Formula  Symmetry  Case  Functional  Remark  Result
Y<sub>3</sub>TiN<sub>4</sub>  Cmmm  fixed Y<sub>3</sub>ZrN<sub>4</sub> cell  r2SCAN  -  density of electronic states g(E) within roughly 0.2 eV on either side of the Fermi level 0.225 states/eV per atom
HfTiAg  P4/nmm  -  optB88-vdW  -  density of electronic states g(E) within roughly 0.2 eV on either side of the Fermi level 0.722 states/eV per atom
MoRuIrO<sub>6</sub>  P3m1  (0001) in-plane biaxial strain of -1%  mBEEF  -  density of electronic states g(E) within roughly 0.2 eV on either side of the Fermi level 0.272 states/eV per atom; spin polarisation near the Fermi level 8.16 %; max. atomic spin moment m<sub>s</sub> 1.792 Bohr magnetons; strain energy per atom 3.634 meV/atom; mean biaxial stress (tension positive) -5.293 GPa
Mo<sub>7</sub>Au  P4/mmm  -  HSE06  -  density of electronic states g(E) within roughly 0.2 eV on either side of the Fermi level 0.702 states/eV per atom
Y<sub>3</sub>AuNiCuAl<sub>3</sub>  P-6  -  MS0  -  density of electronic states g(E) within roughly 0.2 eV on either side of the Fermi level 0.679 states/eV per atom
Al<sub>2</sub>N  R-3m  -  SCAN+rVV10  -  density of electronic states g(E) within roughly 0.2 eV on either side of the Fermi level 0.171 states/eV per atom
GeSn  Pmma  fixed SiSn cell  LDA  -  density of electronic states g(E) within roughly 0.2 eV on either side of the Fermi level 0.082 states/eV per atom
Zr2GeAsTe2  P-4m2  -  LDA  -  density of electronic states g(E) within roughly 0.2 eV on either side of the Fermi level 0.287 states/eV per atom
AlB2-type ZrB<sub>2</sub>  -  -  LAK  -  density of electronic states g(E) within roughly 0.2 eV on either side of the Fermi level 0.099 states/eV per atom
L10 VPt  -  -  optB88-vdW  -  density of electronic states g(E) within roughly 0.2 eV on either side of the Fermi level 0.736 states/eV per atom; mean Fermi velocity ⟨v<sub>F</sub>⟩ 4.415 10⁵ m/s
TaZnAl2  P4/mmm  -  MS1  -  density of electronic states g(E) within roughly 0.2 eV on either side of the Fermi level 0.433 states/eV per atom; mean Fermi velocity ⟨v<sub>F</sub>⟩ 6.253 10⁵ m/s
Ba<sub>4</sub>Cu<sub>2</sub>Sb<sub>3</sub>P  Cm  -  r2SCAN+rVV10  -  density of electronic states g(E) within roughly 0.2 eV on either side of the Fermi level 0.513 states/eV per atom
VRu3  Pm-3m  -  r2SCAN  -  density of electronic states g(E) within roughly 0.2 eV on either side of the Fermi level 1.111 states/eV per atom; mean Fermi velocity ⟨v<sub>F</sub>⟩ 4.623 10⁵ m/s
CaGa<sub>4</sub>  I4/mmm  fixed BaGa<sub>4</sub> cell  MS-B86bl  -  density of electronic states g(E) within roughly 0.2 eV on either side of the Fermi level 0.305 states/eV per atom
Ba4Ag  Pm-3m  -  r2SCAN+D3(BJ)-ATM  -  density of electronic states g(E) within roughly 0.2 eV on either side of the Fermi level 0.957 states/eV per atom
TiNiCoAl  F-43m  -  HSE06  doubtful: a missing or small moment may come from starting with too little spin, or none  density of electronic states g(E) within roughly 0.2 eV on either side of the Fermi level 0.642 states/eV per atom; mean Fermi velocity ⟨v<sub>F</sub>⟩ 3.741 10⁵ m/s; elastic tensor component C<sub>11</sub> 151.9 GPa; elastic tensor component C<sub>12</sub> 214.1 GPa; elastic tensor component C<sub>44</sub> 118.7 GPa
Sc<sub>2</sub>Y  I4/mmm  -  r2SCAN  -  density of electronic states g(E) within roughly 0.2 eV on either side of the Fermi level 1.892 states/eV per atom; mean Fermi velocity ⟨v<sub>F</sub>⟩ 2.282 10⁵ m/s; directionally averaged bare plasma frequency 3.388 eV; in-plane Drude plasma frequency 3.622 eV; c-axis Drude plasma frequency 2.865 eV; directionally averaged resistivity–mean free path product 11.11 10⁻¹⁶ Ω m²
TiCu3  Pmmn  -1.5% uniaxial strain along [100], other dimensions held  LDA  -  density of electronic states g(E) within roughly 0.2 eV on either side of the Fermi level 0.658 states/eV per atom
rock-salt ZrC  Fm-3m  -  MS2  -  density of electronic states g(E) within roughly 0.2 eV on either side of the Fermi level 0.140 states/eV per atom
La<sub>2</sub>Rh  Fm-3m  -  WC+SOC  -  density of electronic states g(E) within roughly 0.2 eV on either side of the Fermi level 1.050 states/eV per atom; mean Fermi velocity ⟨v<sub>F</sub>⟩ 4.108 10⁵ m/s
L12 ZrAl<sub>3</sub>  -  -  vdW-DF3-opt2  -  density of electronic states g(E) within roughly 0.2 eV on either side of the Fermi level 0.469 states/eV per atom; mean Fermi velocity ⟨v<sub>F</sub>⟩ 6.986 10⁵ m/s
La<sub>3</sub>As<sub>2</sub>S  Immm  -  vdW-DF3-opt1  -  density of electronic states g(E) within roughly 0.2 eV on either side of the Fermi level 0.296 states/eV per atom
ZnSc<sub>2</sub>In  Pmmm  -  MS2  -  density of electronic states g(E) within roughly 0.2 eV on either side of the Fermi level 0.682 states/eV per atom; mean Fermi velocity ⟨v<sub>F</sub>⟩ 3.137 10⁵ m/s
In<sub>3</sub>BN<sub>2</sub>P<sub>2</sub>  P-4m2  (001) in-plane biaxial strain of -1.5%  PBEsol  -  density of electronic states g(E) within roughly 0.2 eV on either side of the Fermi level 0.144 states/eV per atom; strain energy per atom 3.826 meV/atom; mean biaxial stress (tension positive) -2.401 GPa